First-principles data

Within r2SCAN+D3(BJ), CdTeSe$_2$ (#12) is found to have a softest optical mode frequency at q = 0 (negative if unstable) of -54.67 cm⁻¹. intermetallic Fe$_5$Ir (#123) was studied in MACE-MPA-0 (machine-learned potential), where its softest optical mode frequency at q = 0 (negative if unstable) equals 107.7 cm⁻¹. LiIn3P2Te2 (P-4m2) was studied in PBEsol, where its softest optical mode frequency at q = 0 (negative if unstable) equals 34.58 cm⁻¹. Within SevenNet-0 (machine-learned potential), ordered Cd$_{0.6}$Hg$_{0.2}$Zn$_{0.2}$S (#160) is found to have a softest optical mode frequency at q = 0 (negative if unstable) of 22.02 cm⁻¹. intermetallic MnFe$_2$PtNi$_4$ (#123) was studied in LDA, where its softest optical mode frequency at q = 0 (negative if unstable) equals 126.4 cm⁻¹. intermetallic Fe$_7$Co (#139) was studied in EAM (force field), where its softest optical mode frequency at q = 0 (negative if unstable) equals 159.3 cm⁻¹. Within PET-OMat-S (machine-learned potential), Pd9InPb2 (P-3m1) is found to have a softest optical mode frequency at q = 0 (negative if unstable) of 56.62 cm⁻¹. Within PBEsol, Sc$_5$YN$_6$ (scandium yttrium nitride) (#123) is found to have a softest optical mode frequency at q = 0 (negative if unstable) of 120.8 cm⁻¹. Within PET-MAD-S 1.6+D3(BJ) (machine-learned potential), CCl3F3Si (C2/m) (at 6 GPa) is found to have a softest optical mode frequency at q = 0 (negative if unstable) of -32.70 cm⁻¹. Within PBEsol, BiRh$_2$AsS$_2$ (#4) is found to have a softest optical mode frequency at q = 0 (negative if unstable) of 91.57 cm⁻¹. Within MACE-MPA-0 (machine-learned potential), lithium uranate (#65) (remark: doubtful: it relaxed to a cell whose proportions differ from the given one's by over 8%) is found to have a softest optical mode frequency at q = 0 (negative if unstable) of -106.7 cm⁻¹. ZrAg$_2$SSe$_2$ (#36) was studied in PET-OMAD-S (machine-learned potential), where its softest optical mode frequency at q = 0 (negative if unstable) equals 33.05 cm⁻¹. MnCoLi2 (P4/mmm) was studied in r²SCAN (remark: doubtful), where its softest optical mode frequency at q = 0 (negative if unstable) equals 146.9 cm⁻¹. Within r²SCAN, V4PbSiN2 (P2/m) is found to have a softest optical mode frequency at q = 0 (negative if unstable) of 62.36 cm⁻¹. Within rigid-ion Morse (force field), BaZr$_4$O$_9$ (barium zirconium oxide) (#59) is found to have a softest optical mode frequency at q = 0 (negative if unstable) of 24.04 cm⁻¹. intermetallic NbAg$_4$ (#166) was studied in PET-OMat-S (machine-learned potential), where its softest optical mode frequency at q = 0 (negative if unstable) equals 40.74 cm⁻¹. Cs$_3$SbO$_4$ (#44) was studied in PET-MAD-S 1.6+D3(BJ) (machine-learned potential), where its softest optical mode frequency at q = 0 (negative if unstable) equals -36.52 cm⁻¹. Ba2ZrSnO6 (P4/mmm) was studied in MACE-MPA-0 (machine-learned potential), where its softest optical mode frequency at q = 0 (negative if unstable) equals 79.60 cm⁻¹. Mg$_2$Hf$_7$O$_{16}$ (magnesium hafnium oxide) (#148) was studied in SevenNet-0 (machine-learned potential), where its softest optical mode frequency at q = 0 (negative if unstable) equals 72.15 cm⁻¹. MgCdZn$_4$Te$_6$ (magnesium cadmium zinc telluride) (#156) was studied in PET-OMat-S+D3(BJ) (machine-learned potential), where its softest optical mode frequency at q = 0 (negative if unstable) equals 20.26 cm⁻¹. C$_{16}$H$_{10}$ZnN$_4$O$_2$ (#2) was studied in PET-OMAD-S+D3(BJ) (machine-learned potential) (remark: doubtful: it relaxed to a cell whose proportions differ from the given one's by over 8%), where its softest optical mode frequency at q = 0 (negative if unstable) equals -98.54 cm⁻¹. C$_{13}$H$_6$F$_4$O$_4$Se (#19) was studied in HSE06+D3(BJ), where its softest optical mode frequency at q = 0 (negative if unstable) equals 10.84 cm⁻¹. CdHgZnTe$_3$ (cadmium mercury zinc telluride) (#156) was studied in PBEsol, where its softest optical mode frequency at q = 0 (negative if unstable) equals 20.42 cm⁻¹. Within MACE-MPA-0 (machine-learned potential), Y$_6$IrS$_{12}$ (yttrium iridium sulfide) (#148) is found to have a softest optical mode frequency at q = 0 (negative if unstable) of 40.85 cm⁻¹.